{"formula": "trigonal I6LiNaRe", "sg": "P312", "xc": "r2SCAN", "remark": "not the ground state; doubtful: it includes the strain energy of another functional's geometry", "E_mix (ref. Li2ReI6 and Na2ReI6, both P-31m) [meV per atom]": 3.912}